Simulation summary

- ScTi2Ru3 in P4/mmm, #123, Au_Ru (next to 6 Ru and 8 Ti), substitution level 1/12: PET-OMat-S (machine-learned potential) ΔE_sub 0.76 eV
- MnIr2Al4, thin film exposing the (0001) face, thickness t ≈ 13 Å (ordered-cell indices), In substitution at the outermost Al sites: DFT-PBEsol net magnetic moment μ 0.45 μ_B/atom
- strontium tungsten oxide in C2/c, #15, Ge_W, substitution level 1/4: TPSSh computed largest energy gap near the Fermi level 3.725 eV, computed energy gap between occupied and unoccupied states 1.178 eV, total spin moment per cell 2 Bohr magnetons, largest atomic spin magnetic moment 0.613 Bohr magnetons
- Co2Pd2Ni3 in R3m, #160, (11-20) surface plane, film thickness 5.1 Å: DFT-PBEsol spin polarisation near the Fermi level -74.30 %, largest atomic spin magnetic moment 2.024 Bohr magnetons
- MgCuAs in P3m1, #156, neutral V_Cu (7-fold site), 54-atom host supercell, chemical potentials taken from the elemental phases: TM (remark: doubtful: it includes the strain energy of another functional's geometry) energy of formation -0.57 eV
- TiMn2Pt3 in Cmmm, (010) surface, 5.9 Å film: DFT (LDA) (remark: not the ground state) electron work function 4.63 eV
- Co2AgCu in R3m, #160, (11-20) surface plane, film thickness 7.8 Å: DFT-HSE06 (remark: doubtful: the run may have ended in a false, metastable or unconverged electronic or spin state) density of electronic states g(E) within roughly 0.2 eV on either side of the Fermi level 0.231 states/eV per atom, spin polarisation near the Fermi level 15.89 %, largest atomic spin magnetic moment 2.251 Bohr magnetons
- CaYAuSn in F-43m: HSE03 density of electronic states g(E) within roughly 0.4 eV on either side of the Fermi level 0.341 states/eV per atom, G_H 31.14 GPa, VRH-averaged elastic modulus E 79.57 GPa, c11 95.69 GPa, c12 41.49 GPa, c44 34.18 GPa
- α-iron disilicide, (101) surface plane, film thickness 11.9 Å: DFT-HSE06 density of electronic states g(E) within roughly 0.2 eV on either side of the Fermi level 0.137 states/eV per atom
- CaCu3 in R-3m, #166, (11-20) surface plane, film thickness 6.2 Å: MVS (remark: doubtful) density of electronic states g(E) within roughly 0.2 eV on either side of the Fermi level 0.403 states/eV per atom
- YScN2 in P-3m1, #164, S_N (next to 6 Y), substitution level 1/24: DFT-r2SCAN ΔE_sub 0.70 eV
- tetragonal silicon(IV) sulfide, Fe_Si, Fe doping level: 25%: DFT (LDA) (remark: doubtful: the moment doesn't fit the electron count, so bands are partly filled on this k-mesh) total spin moment per cell 3.834 Bohr magnetons, largest atomic spin magnetic moment 2.767 Bohr magnetons